Simulation summary

Ni3 Pt1 [Cmmm, no. 65], neutral V_Ni (site 2 of 3), 32-atom supercell by r2SCAN meta-GGA => density of states within about 0.4 eV of the Fermi energy 1.099 states/eV per atom, spin polarization P close to the Fermi level -71.63 %, total spin magnetic moment of the cell 21.65 μ_B, largest atomic spin magnetic moment 0.904 μ_B
Fe1 Nb2 Ta3 [Cmmm, no. 65] by DFT (PBEsol) => density of states within about 0.4 eV of the Fermi energy 0.935 states/eV per atom, spin polarization P close to the Fermi level 3.23 %, largest atomic spin magnetic moment 0.385 μ_B
Sr4 Zn1 [I4/mmm, no. 139], neutral V_Sr (13-fold site), 25-atom supercell by DFT (PBEsol) => density of states within about 0.4 eV of the Fermi energy 1.177 states/eV per atom
C1 Sc5 [R-3m, no. 166], P_C, 1 out of 4 by HSE06 hybrid DFT => density of states within about 0.4 eV of the Fermi energy 0.923 states/eV per atom
1T-NbSe2, Sc_Nb, 25% Sc doping by r2SCAN+D3(BJ) => density of states within about 0.4 eV of the Fermi energy 0.410 states/eV per atom
Cr1 Mo3 [P4/mmm, no. 123], Nb_Mo (14-fold site), 1 out of 24 by HSE06 hybrid DFT => density of states within about 0.4 eV of the Fermi energy 0.428 states/eV per atom
Al4 Co1 Pt1 Rh1 [C2/m, no. 12] by r2SCAN+rVV10 => density of states within about 0.4 eV of the Fermi energy 0.325 states/eV per atom, mixing energy relative to Co2PtAl4 and Rh2PtAl4 in the R-3m structure 6.098 meV atom⁻¹
Sc4AsTe4 [C2/m], neutral Sc vacancy (next to 2 As and 4 Te), 27-atom cell by DFT-LDA => density of states within about 0.4 eV of the Fermi energy 0.176 states/eV per atom
Pd2 Si1 Y1 [P6_3/mmc, no. 194], neutral Pd_i, 32-atom supercell by MS1 => density of states within about 0.4 eV of the Fermi energy 0.474 states/eV per atom
Ag1 Cu2 [Cm, no. 8] by HSE06 hybrid DFT => density of states within about 0.4 eV of the Fermi energy 0.234 states/eV per atom
Hf1 N3 Zr2 [P-6m2, no. 187], neutral N_i, 48-atom supercell by HSEsol => density of states within about 0.4 eV of the Fermi energy 0.193 states/eV per atom
Mo2V2S5Te3 [P3m1], I substituting for Te (site 1 of 3), 1 in 9 by r2SCAN+rVV10 => density of states within about 0.4 eV of the Fermi energy 0.353 states/eV per atom, spin polarization P close to the Fermi level -0.58 %, total spin magnetic moment of the cell 6.229 μ_B, largest atomic spin magnetic moment 1.197 μ_B
C5 Mo1 Si3 W1 [Cm, no. 8] by DFT-LDA => density of states within about 0.4 eV of the Fermi energy 0.366 states/eV per atom
Ni7 Pd3 [P-6m2, no. 187] by DFT (PBEsol) => density of states within about 0.4 eV of the Fermi energy 1.622 states/eV per atom, spin polarization P close to the Fermi level -59.31 %, largest atomic spin magnetic moment 0.775 μ_B
Bi1 P2 Sc3 [P6_3/mmc, no. 194], Hf_Sc (3-fold site), 1 out of 18 by HSE06 hybrid DFT => density of states within about 0.4 eV of the Fermi energy 0.298 states/eV per atom
Au1 In1 Sn1 [Cm, no. 8], neutral Sn_i, 36-atom supercell by optB88-vdW => density of states within about 0.4 eV of the Fermi energy 0.364 states/eV per atom
La2Au4GaSi3 [P-4m2], neutral La vacancy, 30-atom cell by HISS => density of states within about 0.4 eV of the Fermi energy 0.319 states/eV per atom
AlB2-type TiB2, Pb_Ti, 5.56% Pb doping by r2SCAN meta-GGA => density of states within about 0.4 eV of the Fermi energy 0.168 states/eV per atom
Co3 Mn2 Ni3 [P4mm, no. 99] by r2SCAN meta-GGA => density of states within about 0.4 eV of the Fermi energy 0.722 states/eV per atom, spin polarization P close to the Fermi level -47.95 %, largest atomic spin magnetic moment 3.611 μ_B
Ge4 Si4 Ti3 V1 [C2, no. 5], neutral Vac_Ge (next to 3 Ge, 2 Si, 2 Ti and 3 V), 36-atom supercell by SOGGA11 => density of states within about 0.4 eV of the Fermi energy 0.452 states/eV per atom
Hf3Ta2S3Se7 [P3m1], Sb substituting for Se (site 4 of 7), 1 in 21 by r2SCAN+SOC => density of states within about 0.4 eV of the Fermi energy 0.360 states/eV per atom
TaTiCo3Ru3 [Pm] by HSE06 hybrid DFT => density of states within about 0.4 eV of the Fermi energy 0.725 states/eV per atom
Cu11Al [P-62m] by r2SCAN+SOC (remark: doubtful) => density of states within about 0.4 eV of the Fermi energy 0.268 states/eV per atom
Ba2 Cu1 O3 [Immm, no. 71], Co_Cu, 1 out of 5 by r2SCAN meta-GGA => density of states within about 0.4 eV of the Fermi energy 0.108 states/eV per atom, spin polarization P close to the Fermi level 4.95 %, total spin magnetic moment of the cell 2.999 μ_B, largest atomic spin magnetic moment 1.676 μ_B